Computed values

We ran PBEsol on HSE06 bands+SOC on ScYAl$_2$N$_4$ (scandium yttrium aluminum nitride) in P2/m, #10 and found that its one-third of the trace of the electron mobility tensor at 300 K is 356.2 cm² V⁻¹ s⁻¹ and its directionally averaged hole mobility at 300 K is 239.2 cm² V⁻¹ s⁻¹. We ran PBEsol on HSE06 bands+SOC on Sc2InAlN4 in R-3m and found that its one-third of the trace of the electron mobility tensor at 300 K is 232.9 cm² V⁻¹ s⁻¹, its 300 K electron mobility parallel to the basal plane is 238.1 cm² V⁻¹ s⁻¹, its μ$_e$,∥c (300 K) is 222.7 cm² V⁻¹ s⁻¹, its directionally averaged hole mobility at 300 K is 133.6 cm² V⁻¹ s⁻¹, its μ$_h$ (⊥ c, 300 K) is 72.30 cm² V⁻¹ s⁻¹ and its mobility of holes in the c direction at 300 K is 256.3 cm² V⁻¹ s⁻¹. We ran PBEsol on HSE06 bands+SOC on GaB$_2$NP$_2$ in P3m1, #156 and found that its one-third of the trace of the electron mobility tensor at 300 K is 261.1 cm² V⁻¹ s⁻¹, its 300 K electron mobility parallel to the basal plane is 242.5 cm² V⁻¹ s⁻¹, its μ$_e$,∥c (300 K) is 298.3 cm² V⁻¹ s⁻¹, its directionally averaged hole mobility at 300 K is 208.7 cm² V⁻¹ s⁻¹, its μ$_h$ (⊥ c, 300 K) is 290.4 cm² V⁻¹ s⁻¹ and its mobility of holes in the c direction at 300 K is 45.36 cm² V⁻¹ s⁻¹. We ran PBEsol on HSE06 bands+SOC on InGaN2 in P-4m2 (+2% biaxial strain in the (100) plane) and found that its one-third of the trace of the electron mobility tensor at 300 K is 3368 cm² V⁻¹ s⁻¹, its mean mobility of electrons parallel to the strained plane at T = 300 K is 3314 cm² V⁻¹ s⁻¹, its μ$_e$ at 300 K (⊥ strained plane) is 3474 cm² V⁻¹ s⁻¹, its directionally averaged hole mobility at 300 K is 181.0 cm² V⁻¹ s⁻¹, its in-plane averaged hole mobility μ$_h$ (strained plane, T = 300 K) is 58.91 cm² V⁻¹ s⁻¹ and its hole mobility μ$_h$ normal to the plane of strain at 300 K is 425.2 cm² V⁻¹ s⁻¹. When AlB$_2$N$_3$ in I-4m2, #119 is calculated with PBEsol on HSE06 bands+SOC, the one-third of the trace of the electron mobility tensor at 300 K is 578.5 cm² V⁻¹ s⁻¹, the 300 K electron mobility parallel to the basal plane is 535.3 cm² V⁻¹ s⁻¹, the μ$_e$,∥c (300 K) is 664.7 cm² V⁻¹ s⁻¹, the directionally averaged hole mobility at 300 K is 88.21 cm² V⁻¹ s⁻¹, the μ$_h$ (⊥ c, 300 K) is 95.24 cm² V⁻¹ s⁻¹ and the mobility of holes in the c direction at 300 K is 74.17 cm² V⁻¹ s⁻¹. When Hf2N2S in P-3m1 is calculated with PBEsol on HSE06 bands+SOC, the one-third of the trace of the electron mobility tensor at 300 K is 151.6 cm² V⁻¹ s⁻¹, the 300 K electron mobility parallel to the basal plane is 176.5 cm² V⁻¹ s⁻¹, the μ$_e$,∥c (300 K) is 101.8 cm² V⁻¹ s⁻¹, the directionally averaged hole mobility at 300 K is 166.2 cm² V⁻¹ s⁻¹, the μ$_h$ (⊥ c, 300 K) is 143.6 cm² V⁻¹ s⁻¹ and the mobility of holes in the c direction at 300 K is 211.5 cm² V⁻¹ s⁻¹. When MgZn2O3 in P3m1 is calculated with PBEsol on HSE06 bands+SOC, the one-third of the trace of the electron mobility tensor at 300 K is 256.8 cm² V⁻¹ s⁻¹, the 300 K electron mobility parallel to the basal plane is 253.7 cm² V⁻¹ s⁻¹, the μ$_e$,∥c (300 K) is 263.0 cm² V⁻¹ s⁻¹, the mean mobility of electrons parallel to the strained plane at T = 300 K is 253.7 cm² V⁻¹ s⁻¹ and the μ$_e$ at 300 K (⊥ strained plane) is 263.0 cm² V⁻¹ s⁻¹. We ran PBEsol on HSE06 bands+SOC on Li2BaSrP2 in P-3m1 and found that its one-third of the trace of the electron mobility tensor at 300 K is 31.52 cm² V⁻¹ s⁻¹, its 300 K electron mobility parallel to the basal plane is 41.97 cm² V⁻¹ s⁻¹, its μ$_e$,∥c (300 K) is 10.61 cm² V⁻¹ s⁻¹, its directionally averaged hole mobility at 300 K is 56.68 cm² V⁻¹ s⁻¹, its μ$_h$ (⊥ c, 300 K) is 55.52 cm² V⁻¹ s⁻¹ and its mobility of holes in the c direction at 300 K is 58.99 cm² V⁻¹ s⁻¹. When 4H-tin disulfide in P6$_3$mc, #186 is calculated with PBEsol on HSE06 bands+SOC, the one-third of the trace of the electron mobility tensor at 300 K is 91.58 cm² V⁻¹ s⁻¹, the 300 K electron mobility parallel to the basal plane is 99.68 cm² V⁻¹ s⁻¹ and the μ$_e$,∥c (300 K) is 75.39 cm² V⁻¹ s⁻¹. In the lab, SnS2 (P-3m1) shows an electron mobility of 50 cm²/(V s) (single crystal) and an electron mobility of 46 cm²/(V s) (single crystal, 298 K, n-type, vapor transport, annealed 500 C in sulfur). We ran PBEsol on HSE06 bands+SOC on SiP in R3m (remark: doubtful) and found that its one-third of the trace of the electron mobility tensor at 300 K is 365.7 cm² V⁻¹ s⁻¹, its 300 K electron mobility parallel to the basal plane is 459.7 cm² V⁻¹ s⁻¹, its μ$_e$,∥c (300 K) is 177.7 cm² V⁻¹ s⁻¹, its directionally averaged hole mobility at 300 K is 368.9 cm² V⁻¹ s⁻¹ and its mobility of holes in the c direction at 300 K is 876.6 cm² V⁻¹ s⁻¹. We ran PBEsol on HSE06 bands+SOC on zinc-blende aluminum nitride and found that its one-third of the trace of the electron mobility tensor at 300 K is 626.4 cm² V⁻¹ s⁻¹, its electron mobility parallel to the applied stress at 300 K is 626.4 cm² V⁻¹ s⁻¹, its average μ$_e$ perpendicular to the stress direction at T = 300 K is 626.4 cm² V⁻¹ s⁻¹, its directionally averaged hole mobility at 300 K is 27.24 cm² V⁻¹ s⁻¹, its hole mobility along the stress direction at 300 K is 27.24 cm² V⁻¹ s⁻¹ and its mean transverse hole mobility μ$_h$ (⊥ loading axis, T = 300 K) is 27.24 cm² V⁻¹ s⁻¹. As measured, AlN (P63mc) has an electron mobility of 426 cm²/(V s). As measured, AlN (wurtzite, P63mc) has a hole mobility of 14 cm²/(V s) (highest value). When AlBN$_2$ in Cm, #8 is calculated with PBEsol on HSE06 bands+SOC, the one-third of the trace of the electron mobility tensor at 300 K is 151.1 cm² V⁻¹ s⁻¹, the mean mobility of electrons parallel to the strained plane at T = 300 K is 159.2 cm² V⁻¹ s⁻¹ and the μ$_e$ at 300 K (⊥ strained plane) is 134.9 cm² V⁻¹ s⁻¹.